Simulation summary

DFT-LDA predicts that rhombohedral MnBi2Se2Te2 in R3m, rhombohedral (+2% biaxial strain parallel to (0001)) has a largest local spin magnetic moment μ_spin of 4.654 Bohr magnetons.